{"compound": "ZrAl2", "space_group": "P6/mmm, No. 191", "system": "-4.5% uniaxial strain along [1-100]", "method": "DFT-PBEsol", "density of states within about 0.2 eV of the Fermi level [states/eV per atom]": 0.373, "mean Fermi velocity [10⁵ m/s]": 6.418, "uniaxial stress, positive in tension [GPa]": -9.861}
{"compound": "HfMo2N2", "space_group": "Immm", "system": "on the lattice of HfTi2N2", "method": "MS-B86bl", "density of states within about 0.2 eV of the Fermi level [states/eV per atom]": 0.413}
{"compound": "YCuPdIn", "space_group": "F-43m, No. 216", "method": "WC", "density of states within about 0.2 eV of the Fermi level [states/eV per atom]": 0.589, "mean Fermi velocity [10⁵ m/s]": 5.578}
{"compound": "TiNbZn2", "space_group": "P4/mmm, No. 123", "method": "PBEsol+SOC", "density of states within about 0.2 eV of the Fermi level [states/eV per atom]": 0.688, "mean Fermi velocity [10⁵ m/s]": 3.754}
{"compound": "V2W2CN", "space_group": "I-4m2, No. 119", "system": "on the lattice of Ti2W2CN", "method": "TPSS", "density of states within about 0.2 eV of the Fermi level [states/eV per atom]": 0.688}
{"compound": "NiAu", "space_group": "P4/nmm", "system": "at 6 GPa", "method": "r²SCAN+rVV10", "density of states within about 0.2 eV of the Fermi level [states/eV per atom]": 0.704, "mean Fermi velocity [10⁵ m/s]": 3.365, "spin polarisation near the Fermi level [%]": -61.39, "largest spin moment on one atom [μB]": 0.665}
{"compound": "TaTiW2", "space_group": "Imm2, No. 44", "method": "MS2", "density of states within about 0.2 eV of the Fermi level [states/eV per atom]": 0.879, "mean Fermi velocity [10⁵ m/s]": 4.316}
{"compound": "Zr2TiAu", "space_group": "P4/mmm, No. 123", "method": "SOGGA", "density of states within about 0.2 eV of the Fermi level [states/eV per atom]": 0.874, "mean Fermi velocity [10⁵ m/s]": 2.563}
{"compound": "HfSi2", "space_group": "P6222", "method": "rMS-RPBEl", "density of states within about 0.2 eV of the Fermi level [states/eV per atom]": 0.346}
{"compound": "Cu3BiSe4", "space_group": "P-43m, No. 215", "method": "DFT (LDA)", "density of states within about 0.2 eV of the Fermi level [states/eV per atom]": 0.575}
{"compound": "TaIr2Cu", "space_group": "I4/mmm, No. 139", "method": "DFT-r2SCAN", "density of states within about 0.2 eV of the Fermi level [states/eV per atom]": 0.478, "mean Fermi velocity [10⁵ m/s]": 5.718}
{"compound": "AlBAsSb", "space_group": "Pmm2", "system": "+1.5% uniaxial strain along [001]", "method": "DFT-PBEsol", "density of states within about 0.2 eV of the Fermi level [states/eV per atom]": 0.098, "energy relative to the unstrained cell [meV/atom]": 1.779, "uniaxial stress, positive in tension [GPa]": 1.785}
{"compound": "Zr2Ti3Ir", "space_group": "R-3m, No. 166", "method": "optB88-vdW", "density of states within about 0.2 eV of the Fermi level [states/eV per atom]": 1.149}
{"compound": "Zr3S4Te2", "space_group": "P3m1, No. 156", "method": "DFT-HSE06", "density of states within about 0.2 eV of the Fermi level [states/eV per atom]": 0.126}
{"compound": "TaPt2SSe5", "space_group": "P3m1, No. 156", "system": "+0.8% biaxial strain in the (0001) plane", "method": "HSE12+SOC", "density of states within about 0.2 eV of the Fermi level [states/eV per atom]": 0.195}
{"compound": "AgAl", "space_group": "P4/mmm", "method": "LAK", "density of states within about 0.2 eV of the Fermi level [states/eV per atom]": 0.332, "mean Fermi velocity [10⁵ m/s]": 10.44, "Drude plasma energy (mean over directions) [eV]": 8.229, "Drude plasma energy (in the basal plane) [eV]": 8.380, "Drude plasma energy (along c) [eV]": 7.917, "resistivity times mean free path, ρλ (mean over directions) [10⁻¹⁶ Ω m²]": 8.896}
{"compound": "PtPd3", "space_group": "R-3m", "method": "HSE12s", "density of states within about 0.2 eV of the Fermi level [states/eV per atom]": 1.320, "mean Fermi velocity [10⁵ m/s]": 3.828}
{"compound": "antiperovskite Sc3InN", "system": "-2% uniaxial strain along [111]", "method": "DFT (LDA)", "density of states within about 0.2 eV of the Fermi level [states/eV per atom]": 0.434, "energy relative to the unstrained cell [meV/atom]": 4.781, "uniaxial stress, positive in tension [GPa]": -4.526}
{"compound": "La3RuZn2", "space_group": "P4/mmm, No. 123", "method": "DFT-r2SCAN", "density of states within about 0.2 eV of the Fermi level [states/eV per atom]": 0.994}
{"compound": "Mg2Y3Al", "space_group": "P-3m1, No. 164", "system": "on the lattice of Mg2Y3In", "method": "r²SCAN+SOC", "density of states within about 0.2 eV of the Fermi level [states/eV per atom]": 0.873}
{"compound": "Zr2N", "space_group": "P-31m, No. 162", "system": "on the lattice of Zr2O", "method": "DFT-r2SCAN", "density of states within about 0.2 eV of the Fermi level [states/eV per atom]": 0.800}
{"compound": "MgCu2Zn4", "space_group": "I4/mmm, No. 139", "method": "DFT (LDA)", "density of states within about 0.2 eV of the Fermi level [states/eV per atom]": 0.306}
{"compound": "PtSe", "space_group": "R3m, No. 160", "system": "+3% biaxial strain in the (0001) plane, other dimensions held", "method": "MS-B86bl", "density of states within about 0.2 eV of the Fermi level [states/eV per atom]": 0.508}
{"compound": "Pb4Te4SeS", "space_group": "P2/m, No. 10", "method": "DFT (LDA)", "density of states within about 0.2 eV of the Fermi level [states/eV per atom]": 0.657}